{"compound": "diamond-cubic germanium", "system": "substitutional Sn, neutral", "method": "HSE06", "Sn self-force constant (same in all directions) [eV/Å²]": 12.0}